First-principles data

Crystal  Symmetry  Case  Functional  Remark  Result
CdZn₃PbO₆  No. 160  -  DFT (r2SCAN)  -  energy of formation -1.29 eV/atom
Au4Cu3Hg  I4/mmm  -  hybrid DFT (HSE06)  -  energy of formation -0.05 eV/atom
LaCeMn₂Al₆  No. 225  -  MACE-MPA-0 (machine-learned potential)  -  lowest optical phonon at the zone centre (negative if imaginary) 59.11 cm⁻¹
ordered Sn₀.₂₅Si₀.₇₅  No. 115  -  DFT (r2SCAN)  -  shear modulus (Hill average) 53.04 GPa; Young's modulus (Hill average) 129.9 GPa; elastic constant C11 157.0 GPa; elastic constant C12 26.33 GPa; elastic constant C13 51.62 GPa
PbZnSe₂  No. 59  -  r2SCAN+rVV10  -  energy of formation -0.59 eV/atom
Li7Nb12O24  P-1  -  DFT (PBEsol)  -  lattice constant a 5.057 Å; lattice constant b 8.771 Å; lattice constant c 10.83 Å; density 5.547 g/cm³; mean distance to the nearest neighbour 2.082 Å
Co₂CrGaO₆  No. 146  -  DFT (PBEsol)  doubtful: a reported test of magnetic order or of stability may not show what is said of it  largest spin moment on one atom 2.532 μB
In2Al4P3Bi3  P3m1  -  PET-OMAD-S (machine-learned potential)  -  volume 27.3 Å³/atom
Ba₂SbBr  No. 166  -  DFT (r2SCAN)  -  shear modulus (Hill average) 13.11 GPa; Young's modulus (Hill average) 32.87 GPa; elastic constant C11 44.99 GPa; elastic constant C12 15.05 GPa; elastic constant C13 15.51 GPa
Li₂PtF₆  No. 225  -  SevenNet-0+D3(BJ) (machine-learned potential)  -  energy of formation -1.79 eV/atom
TlYbBr₃  No. 221  -  DFT (PBEsol)  -  mean electron mass 0.43 m_e
Ti₄RuPt  No. 123  -  DFT (r2SCAN)  -  density 8.698 g/cm³; mean distance to the nearest neighbour 2.689 Å; lattice constant a 3.103 Å; lattice constant c 9.670 Å; mean distance from the Pt site to its 8 nearest neighbours 2.714 Å
CoNi12Cu3  P4/mmm  -  EAM (force field)  -  lowest optical phonon at the zone centre (negative if imaginary) 82.79 cm⁻¹
Al6S2OSe6  Imm2  -  evGW@r2SCAN  -  computed band gap 4.85 eV
HfZrTa₆Ge₄  No. 38  -  DFT (r2SCAN)  -  volume 17.7 Å³/atom
MoCo₂IrSi₅  No. 8  -  DFT (r2SCAN)  -  volume 14.0 Å³/atom
Al₂TaC₂  No. 15  -  PET-OMat-S (machine-learned potential)  without LO-TO splitting  top optical phonon 735 cm-1
Rb2Hg3Ti2S8  P-1  -  MS0  -  hole mass (harmonic mean over directions) 1.268 m_e
RuNi₃SiGe  No. 187  -  DFT (r2SCAN)  -  energy of formation -0.23 eV/atom
IrCu₅  No. 155  (101̄0) in-plane biaxial strain of -1.5%  DFT-LDA  -  density of states within about 0.2 eV of the Fermi level 0.451 states/eV per atom
AgNCO  No. 11  under 1.5 GPa  HSE06+D3  -  mean electron mass 1.67 m_e
RbKHfCl₆  No. 82  -  hybrid DFT (HSE06)  -  computed band gap 5.66 eV
Ag₃TeSe₃Br  No. 160  -  DFT (r2SCAN)  -  computed smallest direct gap 1.293 eV
Sc₂H₂ClBr₃  No. 156  -  PET-MAD-S 1.6+D3(BJ) (machine-learned potential)  -  lowest optical phonon at the zone centre (negative if imaginary) 23.65 cm⁻¹